With DD-PBE0 on HSE06 geometries, we obtain for Si on Zr's site next to Y on Zr's site in monoclinic ZrO2 (P21/c) (charge 0, spin 1/2, about C1 symmetry, nucleus: Zr with 7 O at 2.03 to 2.28 Å, 4.24 Å from the atom with the most spin) (remark: a lower, rearranged state exists; the isotropic part is numerically unsure by about 3 MHz; the isotropic part lacks core polarization) a ⁹¹Zr isotropic hyperfine coupling constant of -26.7 MHz. Calculations on La on Hf's site next to Ta on Hf's site in HfZrO4 (Pc) (polar orthorhombic phase, Hf and Zr in alternate (001) planes, charge +1, spin 1/2, about C1 symmetry, nucleus: Zr with 7 O at 2.01 to 2.33 Å, 2.1 Å from the atom with the most spin) with PBEsol on HSE06 geometries (remark: a lower, rearranged state exists; the isotropic part is numerically unsure by about 3 MHz; the isotropic part lacks core polarization) yield a ⁹¹Zr isotropic hyperfine coupling constant of 9.66 MHz.